First-principles data

MoZn3 [Pm-3m], temperature: 300
functional: r²SCAN
remark: without scattering by electrons; metallic, and in good metals electrons carry most of the heat; the lattice part leaves out scattering by electrons, so may be too high
κL along the highest-κ direction at 300 K (r2SCAN, BTE): 15.78 W/m·K
mean κ_lat at 300 K with no phonon–isotope scattering (r2SCAN phonon BTE): 18.98 W/m·K
phononic thermal conductivity κph parallel to the crystallographic a axis at 300 K from the BTE at the r2SCAN level: 15.78 W/m·K
component of the lattice thermal conductivity tensor along b at 300 K (DFT-r2SCAN, BTE): 15.78 W/m·K
κph ∥ c (300 K, BTE, r2SCAN): 15.78 W/m·K

Ba2SrTeO6 [C2/m], temperature: 300
functional: r²SCAN
κL along the highest-κ direction at 300 K (r2SCAN, BTE): 1.00 W/m·K
mean κ_lat at 300 K with no phonon–isotope scattering (r2SCAN phonon BTE): 0.99 W/m·K
r2SCAN BTE 4ph share of heat-carrying phonon scattering at T = 300 K: 28.4 %
thermal-conductivity-weighted median phonon mean free path at 300 K from r2SCAN BTE calculations: 1.7 nm
phononic thermal conductivity κph parallel to the crystallographic a axis at 300 K from the BTE at the r2SCAN level: 0.98 W/m·K
component of the lattice thermal conductivity tensor along b at 300 K (DFT-r2SCAN, BTE): 0.99 W/m·K

rhombohedral InGeSe3 [R-3, no. 148], temperature: 300, grain: 20
functional: r²SCAN+rVV10
κL along the highest-κ direction at 300 K (r2SCAN, BTE): 4.68 W/m·K
mean κ_lat at 300 K with no phonon–isotope scattering (r2SCAN phonon BTE): 3.56 W/m·K
r2SCAN BTE 4ph share of heat-carrying phonon scattering at T = 300 K: 6.0 %
thermal-conductivity-weighted median phonon mean free path at 300 K from r2SCAN BTE calculations: 48.8 nm
phononic thermal conductivity κph parallel to the crystallographic a axis at 300 K from the BTE at the r2SCAN level: 4.68 W/m·K
component of the lattice thermal conductivity tensor along b at 300 K (DFT-r2SCAN, BTE): 4.68 W/m·K

rhombohedral In4CdP4Se [R3m, no. 160]
functional: r²SCAN
κL along the highest-κ direction at 300 K (r2SCAN, BTE): 16.08 W/m·K

LaSeF [P63/mmc]
functional: r²SCAN
κL along the highest-κ direction at 300 K (r2SCAN, BTE): 5.31 W/m·K

monoclinic GaIn2Ag3Se6 [C2, no. 5]
functional: r²SCAN
κL along the highest-κ direction at 300 K (r2SCAN, BTE): 0.70 W/m·K

tetragonal ZnCu2GeSe4 [I-4, no. 82], temperature: 300
functional: r²SCAN
κL along the highest-κ direction at 300 K (r2SCAN, BTE): 6.41 W/m·K
mean κ_lat at 300 K with no phonon–isotope scattering (r2SCAN phonon BTE): 6.46 W/m·K
r2SCAN BTE 4ph share of heat-carrying phonon scattering at T = 300 K: 12.7 %
thermal-conductivity-weighted median phonon mean free path at 300 K from r2SCAN BTE calculations: 176.0 nm
phononic thermal conductivity κph parallel to the crystallographic a axis at 300 K from the BTE at the r2SCAN level: 6.41 W/m·K
component of the lattice thermal conductivity tensor along b at 300 K (DFT-r2SCAN, BTE): 6.41 W/m·K
lab value: ZnCu2GeSe4 (phase not stated): thermal conductivity 3.21 W/(m K) (300 K)

CaB2C2 [I4/mcm]
functional: r²SCAN
κL along the highest-κ direction at 300 K (r2SCAN, BTE): 44.67 W/m·K

rhombohedral ZnCdSeS [R3m, no. 160]
functional: r²SCAN
κL along the highest-κ direction at 300 K (r2SCAN, BTE): 5.88 W/m·K

orthorhombic CdMg3S4 [Pmn2_1, no. 31], temperature: 300
functional: r²SCAN
κL along the highest-κ direction at 300 K (r2SCAN, BTE): 9.47 W/m·K
mean κ_lat at 300 K with no phonon–isotope scattering (r2SCAN phonon BTE): 9.19 W/m·K
r2SCAN BTE 4ph share of heat-carrying phonon scattering at T = 300 K: 9.3 %
thermal-conductivity-weighted median phonon mean free path at 300 K from r2SCAN BTE calculations: 127.1 nm
phononic thermal conductivity κph parallel to the crystallographic a axis at 300 K from the BTE at the r2SCAN level: 9.32 W/m·K
component of the lattice thermal conductivity tensor along b at 300 K (DFT-r2SCAN, BTE): 7.94 W/m·K

orthorhombic Al2BeSiN4 [Pmn2_1, no. 31], temperature: 300
functional: r²SCAN
κL along the highest-κ direction at 300 K (r2SCAN, BTE): 97.49 W/m·K
mean κ_lat at 300 K with no phonon–isotope scattering (r2SCAN phonon BTE): 92.14 W/m·K
r2SCAN BTE 4ph share of heat-carrying phonon scattering at T = 300 K: 1.9 %
thermal-conductivity-weighted median phonon mean free path at 300 K from r2SCAN BTE calculations: 178.2 nm
phononic thermal conductivity κph parallel to the crystallographic a axis at 300 K from the BTE at the r2SCAN level: 80.76 W/m·K
component of the lattice thermal conductivity tensor along b at 300 K (DFT-r2SCAN, BTE): 95.84 W/m·K

orthorhombic Cd2SrO3 [Cmcm, no. 63]
functional: r²SCAN
κL along the highest-κ direction at 300 K (r2SCAN, BTE): 8.36 W/m·K